formula	space group	case	expt.	functional	calculated bandgap energy [eV]
CBrN	P4/nmm	at p = 1.5 GPa	-	DD-PBE0	8.1
tetragonal SrSnO$_{3}$	-	-	SrSnO3 (Pnma): band gap = 4.0 eV (approximate value)	revM06	5.8